| formula | space group | functional | remark | result |
|---|---|---|---|---|
| ScGa3O6 | #146 | DFT (PBE) | - | lattice constant a 5.132 Å; cell parameter along the c axis 13.83 Å; ρ 5.529 g/cc; mean nearest-neighbour (NN) spacing 1.963 Å; shortest center-to-vertex distance in the Ga coordination polyhedron 1.943 Å; longest Ga–X distance (X = first-shell neighbor) 2.145 Å |
| YLaAl2O6 | #146 | MACE-MPA-0 (machine-learned potential) | without LO-TO splitting | highest Γ-point phonon frequency 684 cm-1 |